Calculated properties

Within MACE-MPA-0 (machine-learned potential), the scandium gallium nitride Sc₅GaN₆ [P2/m] (remark: without LO-TO splitting) is found to have a highest Γ-point phonon frequency of 640 cm-1.